Simulation summary

| crystal | symmetry | functional | formation energy referenced to the Fd-3m phases of SnS2 and SnSe2 [meV per atom] |
|---|---|---|---|
| SnSeS | Imma, #74 | GGA-PBE | 3.518 |